compound; symmetry; method; result
HfCd2; Fd-3m; CHGNet 0.3.0 (machine-learned potential); "shear modulus (Hill average) 29.23 GPa; Young's modulus (Hill average) 81.83 GPa; elastic constant C11 170.5 GPa; elastic constant C12 119.1 GPa; elastic constant C44 31.84 GPa; Poisson's ratio (Hill average) 0.400"
TiSnSi2O8; Pmmm; MACE-MPA-0 (machine-learned potential); "shear modulus (Hill average) 121.9 GPa; Young's modulus (Hill average) 307.4 GPa; Poisson's ratio (Hill average) 0.261; longitudinal speed of sound in a polycrystal 8.755 km/s; transverse speed of sound in a polycrystal 4.978 km/s; elastic Debye temperature 768.1 K"